Calculated properties

Formula  System  Method  Remark  ¹⁷O isotropic hyperfine coupling constant [MHz]  Smallest-magnitude ¹⁷O A-tensor principal component [MHz]  Principal ¹⁷O hyperfine coupling constant of intermediate magnitude [MHz]  ¹⁷O HFC tensor principal value of greatest magnitude [MHz]
InGaZnO4 with an amorphous structure  O atom (neighbours Ga at 1.83 Å (which has 4 O), Zn at 1.89 Å (4 O), Zn at 2.20 Å (4 O), In at 2.30 Å (6 O); 2.82 Å from the defect) at an O vacancy holding two H (charge +1; as two H on metals; the missing O was bonded to 1 Ga and 2 Zn; nearest metals Zn at 1.7 Å, Zn at 2.6 Å, Ga at 3.5 Å, Zn at 3.5 Å and Zn at 3.5 Å)  r²SCAN  a learned potential made the glass; this form is never the stable one in HSE06  -23.7  -16.0  -16.2  -38.9